Calculated properties

When one NH3 molecule in SiO₂ (amorphous, low density) is calculated with transition-state theory on r²SCAN on r²SCAN+rVV10 geometries (remark: not checked against measurements; the glass is a bond-switching model; may hold only below about 10^2 Pa; uncertain by an order of magnitude or more; a real film may be far more permeable; in some cells the top is approximate, as no saddle converged, or what the saddle joins is unconfirmed, or a lower path may be missing, or one of the path's saddles is unconfirmed, so the barrier may be too low), the dilute-gas permeability at 25 °C (log10 of the value in mol/(m s Pa), median of 5 cells) is -16.0.